Simulation summary

Crystal & Symmetry & Theory & Remark & Formation energy per atom [eV atom⁻¹] & measured \\
\hline
ZrNbSe$_{4}$ & P2/m & r²SCAN & doubtful: it includes the strain energy of another functional's geometry & -1.2 & - \\
C40 niobium digermanide & - & HSE06 & doubtful: it includes the strain energy of another functional's geometry & -0.4 & formation enthalpy -87.1 kJ/mol (hexagonal, 298 K, derived from disproportionation temperature and thermodynamic data) \\
CaPt2GaSn & P4/nmm & PBEsol & - & -0.8 & - \\
Ag$_{5}$Cu & P$\bar{3}$m1 & optPBE-vdW & doubtful: it includes the strain energy of another functional's geometry & 0.1 & - \\